HISS predicts that S on the O site in m-HfO2 (O site surrounded by 3 Hf atoms averaging 2.08 Å away, m_tot(q = +1) = 1 μB, m_tot(q = 0) = 0 μB) (remark: it has rearranged away from the named sites; one charge is never the lowest (negative U); such values missed their lab check) has an emission bandwidth at 0 K for electron capture by a center of charge +1 of 0.64 eV.